Simulation summary

Pt₄Ni₆LiAu (I4/mmm, tetragonal) was studied in vdW-DF (remark: doubtful: it includes the strain energy of another functional's geometry), where its energy of formation equals -0.04 eV/atom.
Within r²SCANh, MgAg₂GeSe₄ (I4̄2m, tetragonal) is found to have a volume of 25.8 Å³/atom.
CsZnTlCl₄ (I4mm, tetragonal) was studied in r2SCAN meta-GGA, where its lowest optical phonon at the zone centre (negative if imaginary) equals 21.45 cm⁻¹.
Within N12, Cd₂Hg₃STe₄ (Cm, monoclinic) (-1.6% uniaxial deformation along [010]) is found to have an energy relative to the unstrained cell of 1.212 meV/atom and a uniaxial stress, positive in tension of -0.675 GPa.
delafossite YCuO₂ (R3̄m, rhombohedral) (+2% uniaxial deformation along [112̄0]) was studied in DFT (PBEsol), where its volume equals 15.2 Å³/atom.
Al4N2PSb (Cm) was studied in DFT (PBEsol) (remark: without LO-TO splitting), where its top optical phonon equals 644 cm-1.
SrCu₂Sn₂ (C2/m, monoclinic) (+1% uniaxial deformation along [001]) was studied in PET-MAD-S 1.6 (machine-learned potential), where its volume equals 22.5 Å³/atom.
CaOF (C2/m) was studied in DFT (PBEsol) (remark: doubtful), where its hole mass (harmonic mean over directions) equals 7.751 m_e.
Within r2SCAN meta-GGA, CsScS₂ (R3̄m, rhombohedral) is found to have a lowest optical phonon at the zone centre (negative if imaginary) of 70.55 cm⁻¹, a mean lattice thermal conductivity at 300 K of 4.223 W/(m K), a lattice thermal conductivity across the c axis at 300 K of 4.874 W/(m K), a lattice thermal conductivity along the c axis at 300 K of 2.920 W/(m K) and a mean lattice thermal conductivity at 300 K with a single isotope of each element of 4.232 W/(m K).
AlVO4 (F-43m) was studied in PET-OMAD-S (machine-learned potential), where its longitudinal speed of sound in a polycrystal equals 8.225 km/s, its transverse speed of sound in a polycrystal equals 3.466 km/s and its elastic Debye temperature equals 422.4 K.
Within HSE06+D3, COS (R3m, rhombohedral) is found to have a theoretical band gap of 6.19 eV.
Within PET-MAD-S 1.6 (machine-learned potential), SrZn₂GaGe (Imm2, orthorhombic) is found to have a volume of 20.1 Å³/atom.
KNa₅H₄F₂ (Cm, monoclinic) was studied in r²SCAN+D3(BJ), where its mean electronic relative permittivity equals 2.474 and its long-wavelength refractive index (mean over directions) equals 1.573.
YRe₂Ga₂C (P4/mmm, tetragonal) was studied in MACE-MPA-0 (machine-learned potential), where its elastic constant C44 equals 59.47 GPa, its Poisson's ratio (Hill average) equals 0.328, its longitudinal speed of sound in a polycrystal equals 5.049 km/s, its transverse speed of sound in a polycrystal equals 2.555 km/s and its elastic Debye temperature equals 342.5 K.
IrAg₂Co₃ (P2/m, monoclinic) was studied in r2SCAN meta-GGA, where its density equals 11.65 g/cm³, its mean distance to the nearest neighbour equals 2.520 Å, its lattice constant a equals 4.501 Å, its lattice constant b equals 2.783 Å, its lattice constant c equals 6.720 Å and its β of the conventional cell equals 98.02 °.
CdInPTe (R3m) was studied in PET-OMat-S (machine-learned potential), where its lowest optical phonon at the zone centre (negative if imaginary) equals 34.30 cm⁻¹.
Al₂PtPd (P4/mmm, tetragonal) was studied in DFT-LDA, where its volume equals 13.9 Å³/atom.
Within DFT (PBEsol), KAl₂BiO₆ (R3, rhombohedral) (at 8 GPa) is found to have a volume of 10.5 Å³/atom.
Within DFT (PBEsol), Na₂HfSeO₆ (R3̄, rhombohedral) is found to have a volume of 10.9 Å³/atom.
InCu₂PSe₄ (I4̄2m, tetragonal) was studied in PET-MAD-S 1.6+D3(BJ) (machine-learned potential) (remark: without LO-TO splitting), where its top optical phonon equals 237 cm-1.
CdZn₃Se₂Te₂ (Cm, monoclinic) was studied in TM (remark: doubtful: it includes the strain energy of another functional's geometry), where its energy of formation equals -0.44 eV/atom.
GdVO₄ (I4₁/amd, tetragonal) was studied in DFT (PBEsol), where its energy of formation equals -3.07 eV/atom.
Within DFT (PBEsol), Sn₄ZnPbS₂Te₄ (Cm, monoclinic) (remark: doubtful) is found to have a lattice constant a of 22.77 Å.
Within HSE06 hybrid DFT, wolframite-type NiMoO4 (P2/c) (+1% biaxial strain in the (010) plane) (remark: not the ground state) is found to have a lowest optical phonon at the zone centre (negative if imaginary) of 94.92 cm⁻¹.
Within DFT (PBEsol), pyrochlore Lu₂V₂O₇ (Fd3̄m, cubic) (at 3 GPa) is found to have a volume of 10.7 Å³/atom.
Ga2Al2PAs3 (Fmm2) (-0.75% biaxial strain in the (001) plane) was studied in DFT (PBEsol) (remark: without LO-TO splitting), where its top optical phonon equals 415 cm-1.
ZrNbC (P6̄2m, hexagonal) was studied in PET-OMat-S (machine-learned potential), where its shear modulus (Hill average) equals 84.65 GPa, its Young's modulus (Hill average) equals 221.7 GPa, its elastic constant C11 equals 288.8 GPa, its elastic constant C12 equals 161.7 GPa, its elastic constant C13 equals 135.6 GPa and its elastic constant C33 equals 301.0 GPa.
Within r2SCAN meta-GGA, CaHfNi2 (P4/mmm) is found to have a resistivity times mean free path, ρλ (in the basal plane) of 10.95 10⁻¹⁶ Ω m² and a resistivity times mean free path, ρλ (along c) of 14.78 10⁻¹⁶ Ω m².
Ta4Al3 (P6/mmm) was studied in r2SCAN meta-GGA, where its volume equals 16.5 Å³/atom.
Within PBEsol on HSE06 bands with spin–orbit coupling, half-Heusler ScPdSb (+0.5% equibiaxial strain in (001)) is found to have an electron mobility at 300 K (mean over directions) of 98.61 cm²/(V s), an electron mobility at 300 K (in the strained plane, on average) of 115.2 cm²/(V s), an electron mobility at 300 K (normal to the strained plane) of 65.45 cm²/(V s), a hole mobility at 300 K (mean over directions) of 623.7 cm²/(V s), a hole mobility at 300 K (in the strained plane, on average) of 631.2 cm²/(V s) and a hole mobility at 300 K (normal to the strained plane) of 608.7 cm²/(V s).
W2ZnO4 (Fd-3m) (-2.25% biaxial strain in the (111) plane) was studied in DFT-LDA, where its density of states within about 0.4 eV of the Fermi level equals 0.397 states/eV per atom, its energy relative to the unstrained cell equals 4.202 meV/atom and its mean in-plane stress, positive in tension equals -2.426 GPa.
In experiments on Mg2TiO4 (cubic, Fd-3m), the refractive index is 1.959 (at 589 nm). Within HSE06+BSE, Mg₂TiO₄ (C2/m, monoclinic) is found to have a binding energy of the lowest direct exciton of 1.052 eV, an energy of the lowest bright exciton of 3.654 eV and a refractive index at 589 nm with excitons of 2.127.